Q: What does rev-vdW-DF2//r2SCAN+rVV10 give for the reaction HF(g) → F(surface) + 1/2 H2(g) on F-adsorbed Rh(111) (θ = 12.1 F/nm², initially adsorbate-free surface) (surface unit cell of 0.75 nm²) (remark: r2SCAN+rVV10 missed its lab check; a rebuilt layer, which a real surface needn't reach; r2SCAN+rVV10's magnetism here may be an artefact)?
A: The average ΔE of reaction over the coverage range from zero to the present coverage is 0.40 eV.

Q: What does RPBE//r2SCAN+rVV10 give for the reaction HCl(g) → HCl(surface, split or whole) on SrTiO₃(001) (tetragonal, SrO-terminated), bare before adsorption of 9.9 HCl per nm² (surface unit cell of 1.21 nm²) (remark: not checked against measurements; a rebuilt layer, which a real surface needn't reach)?
A: The average ΔE of reaction over the coverage range from zero to the present coverage is -1.43 eV and the avg. reaction energy, initial coverage 7.4 nm⁻², final coverage as stated is -0.91 eV.

Task: estimate the HSE06//r2SCAN+rVV10 result for the reaction HBr(g) → HBr(surface, split or whole) on clean adatom/rest-atom reconstructed Si(111)-(2×2) after uptake of 5.9 HBr/nm² (surface unit cell of 1.53 nm²) (remark: r2SCAN+rVV10 missed its lab check on metals; a rebuilt layer, which a real surface needn't reach).
Answer: average ΔE of reaction over the coverage range from zero to the present coverage -2.11 eV and avg. reaction energy, initial coverage 3.9 nm⁻², final coverage as stated -1.04 eV

Task: estimate the r2SCAN+rVV10 result for the reaction HF(g) → F(surface) + 1/2 H2(g) on F-adsorbed Pd(111) (θ = 7.6 F/nm², initially adsorbate-free surface) (surface unit cell of 0.79 nm²) (remark: this method missed its lab check; a rebuilt layer, which a real surface needn't reach; its electronic state is in doubt; r2SCAN+rVV10's magnetism here may be an artefact).
Answer: average ΔE of reaction over the coverage range from zero to the present coverage 0.43 eV